Calculated properties

Task: estimate the GGA-PBEsol result for SrPb2Bi (P4/mmm) (-0.8% biaxial strain in the (110) plane).
Answer: lattice constant a 4.891 angstrom, c 5.066 angstrom, calculated density 9.745 g/cm^3, mean distance to the closest neighbouring atom 3.433 angstrom, minimum first-shell distance around Sr 3.433 angstrom and longest Sr bond length in the first coordination shell 3.521 angstrom